Computed values

r2SCAN predicts that Nb3 O8 Ti1 [Immm, No. 71] (pressurized to 16 GPa) has a distance from Nb to its farthest first-shell neighbor of 2.128 Å and a (V − V_0)/V_0 of -5.503 %. PBEsol gives Co1 Nb2 Ru3 Ti2 [Fmmm, No. 69] (-2.25% (100) biaxial strain) (remark: doubtful) a distance from Nb to its farthest first-shell neighbor of 2.660 Å and an ε_zz (z normal to the (100) plane) of 3.564 %. PBE predicts that niobium pentoxide [Pbam, No. 55] (+1.5% (010) biaxial strain) has a distance from Nb to its farthest first-shell neighbor of 2.101 Å. PBE gives Nb3W3Zn4 [Amm2] a distance from Nb to its farthest first-shell neighbor of 3.037 Å. LDA gives ordered Ta1.5Nb0.5O5 [Pm, No. 6] (+0.8% (001) biaxial strain) a distance from Nb to its farthest first-shell neighbor of 2.176 Å and an ε_zz (z normal to the (001) plane) of -0.694 %. PBEsol predicts that ordered NbAs0.25P0.75 [C2, No. 5] (+3% [010] uniaxial strain) has a distance from Nb to its farthest first-shell neighbor of 2.587 Å and a mean lateral strain ε_lat of -0.777 %. PBE gives Hf5 N6 Nb1 [C2/m, No. 12] (+0.75% (001) biaxial strain) a distance from Nb to its farthest first-shell neighbor of 2.332 Å and an ε_zz (z normal to the (001) plane) of -0.588 %. PBEsol gives ordered NbAs0.5P0.5 [Imm2, No. 44] (+3% [010] uniaxial strain) a distance from Nb to its farthest first-shell neighbor of 2.619 Å and a mean lateral strain ε_lat of -1.036 %. LDA gives ordered LiTa0.5Nb0.5O3 [C2, No. 5] (-2.25% (001) biaxial strain) a distance from Nb to its farthest first-shell neighbor of 1.990 Å and an ε_zz (z normal to the (001) plane) of -0.015 %. PBE gives Nb1 Ru2 Si2 Zr1 [Pm, No. 6] (+1% [100] uniaxial strain) a distance from Nb to its farthest first-shell neighbor of 3.487 Å and a mean lateral strain ε_lat of -0.350 %. PBE predicts that As1 Nb3 P2 [Imm2, No. 44] (+1% [100] uniaxial strain) has a distance from Nb to its farthest first-shell neighbor of 2.627 Å and a mean lateral strain ε_lat of -0.322 %. r2SCAN predicts that N3 Nb1 Ti2 [Immm, No. 71] (+0.75% (001) biaxial strain) has a distance from Nb to its farthest first-shell neighbor of 2.202 Å and an ε_zz (z normal to the (001) plane) of -0.557 %. r2SCAN predicts that C1 N4 Nb3 V2 [Amm2, No. 38] has a distance from Nb to its farthest first-shell neighbor of 2.217 Å. PBEsol gives Nb2MoVO8 [Pm] (+1% uniaxial strain along [100]) a distance from Nb to its farthest first-shell neighbor of 2.073 Å and a mean lateral strain ε_lat of -0.416 %. PBEsol predicts that Nb1 O8 Ti2 V1 [Cmm2, No. 35] has a distance from Nb to its farthest first-shell neighbor of 1.996 Å. PBE gives ordered Ta0.5Nb0.5P [Cm, No. 8] (pressurized to 6 GPa) a distance from Nb to its farthest first-shell neighbor of 2.521 Å and a (V − V_0)/V_0 of -2.838 %. r2SCAN predicts that Nb1 Si8 Ti2 Zr1 [Pm, No. 6] (+1% [100] uniaxial strain) has a distance from Nb to its farthest first-shell neighbor of 2.920 Å and a mean lateral strain ε_lat of -0.282 %. PBEsol predicts that N5 Nb3 V2 [Amm2, No. 38] (+2% (100) biaxial strain) has a distance from Nb to its farthest first-shell neighbor of 2.206 Å and an ε_zz (z normal to the (100) plane) of -0.619 %. PBEsol predicts that ordered Ta0.25Nb0.75C [Pmm2, No. 25] (+1.2% (100) biaxial strain) has a distance from Nb to its farthest first-shell neighbor of 2.346 Å and an ε_zz (z normal to the (100) plane) of -0.694 %. PBEsol gives Nb1 O4 V1 [Cmmm, No. 65] (+0.5% (001) biaxial strain) a distance from Nb to its farthest first-shell neighbor of 2.000 Å and an ε_zz (z normal to the (001) plane) of -0.427 %. PBEsol gives perovskite-type rubidium niobate [Amm2, No. 38] a distance from Nb to its farthest first-shell neighbor of 2.247 Å. r2SCAN gives Mo2 Nb1 W2 [Cm, No. 8] (+1.2% (001) biaxial strain) a distance from Nb to its farthest first-shell neighbor of 2.809 Å and an ε_zz (z normal to the (001) plane) of -1.163 %. PBEsol gives Nb1 W4 [Fmmm, No. 69] (-2% [010] uniaxial strain) a distance from Nb to its farthest first-shell neighbor of 2.818 Å and a mean lateral strain ε_lat of 0.640 %. PBEsol gives ordered Ta0.25Nb0.75Se2 [P2/m, No. 10] (+1.5% [100] uniaxial strain) a distance from Nb to its farthest first-shell neighbor of 2.611 Å.